First-principles data

| formula | system | method | remark | lower limit of log10 of the uptake rate on TiN(100) over that on SiO2 (150 °C) | lower limit of log10 of the uptake rate on TiN(100) over that on SiO2 (250 °C) | lower limit of log10 of the uptake rate on TiN(100) over that on SiO2 (350 °C) | upper limit of log10 of the uptake rate on TiN(100) over that on SiO2 (150 °C) | upper limit of log10 of the uptake rate on TiN(100) over that on SiO2 (250 °C) | upper limit of log10 of the uptake rate on TiN(100) over that on SiO2 (350 °C) |
|---|---|---|---|---|---|---|---|---|---|
| uncovered TiN(100) compared with amorphous SiO2 having an OH density of 4.1 nm⁻² | initial uptake of (1-ethyl-1,4-cyclohexadiene)(ethylbenzene)ruthenium after the inhibitor acetylacetone (enol) (100 Pa; a full layer wherever it stays), precursor gas at 10 Pa | transition-state theory on rev-vdW-DF2//r2SCAN+rVV10 (no better than guessing on published processes) | this method missed its lab check on sticking probabilities; first steps on ideal surfaces, not a film's selectivity; one patch of a glass that a learned potential made; the limits are for a further step that takes 1 s or no time; the reference surface relaxed to a lower form; the slab has a lower form; this approach missed its lab check on selectivity; uptake on SiO2 is rough; uptake on TiN(100) may be too low | -62.7 | -50.7 | -42.4 | -56.6 | -42.9 | -35.2 |